DFT results

Pd<sub>2</sub>ZnIn<sub>2</sub> (space group Immm, No. 71) by r2SCAN => nearest neighbours (Pd–Zn) 2.51 Å, nearest neighbours (Pd–In) 2.80 Å
C<sub>6</sub>H<sub>5</sub>NO<sub>5</sub>S (space group P-1, No. 2) by r2SCAN+rVV10 => nearest neighbours (O–S) 1.45 Å